DFT-r2SCAN predicts that In₂Pt₉Zr (P4/mmm, tetragonal) has a volume-normalised absorption cross-section of a small spherical particle in water over 400–700 nm of 10 μm²/μm³ and a volume-normalised absorption cross-section of a small spherical particle in water over 700–1350 nm of 3.4 μm²/μm³.
DFT-HSE06 gives SrP5 (P21) a computed energy gap of 1.1 eV.
DFT-HSE06 predicts that TiW(PO4)3 (R3c) has a maximum magnitude of the atomic-sphere moment μ(W) of 0.45 μ_B.
DFT-r2SCAN predicts that ScZnZr₂ (Cm, monoclinic) has a mean Sc Bader volume of 13.5 Å3, a mean Zr Bader volume of 23.5 Å3 and a mean Zn Bader volume of 23.5 Å3.
r²SCAN+rVV10 gives C₁₃H₁₈BrNO₂ (P2₁, monoclinic) an effective mass of electrons of 15.00 m_0.
r²SCAN+rVV10 gives La6P2NS3 (C2/m) a computed energy gap of 0.0 eV.
DFT-r2SCAN gives AmCe₂N₃ (Immm, orthorhombic) a DOS at EF of 1.16 per eV per atom.
r²SCAN with spin–orbit coupling gives Ga₄GePb₄S₁₂ (P4̄2₁c, tetragonal) a r2SCAN-calculated gap including spin-orbit effects of 2.36 eV. When it is measured, the band gap is 2.35 eV (tetragonal, approximate).